With r²SCAN+D3(BJ), we obtain for Ag$_2$S$_3$ (R$\bar{3}$m, rhombohedral) a density of electronic states g(E) within roughly 0.2 eV on either side of the Fermi level of 0.442 states/eV per atom.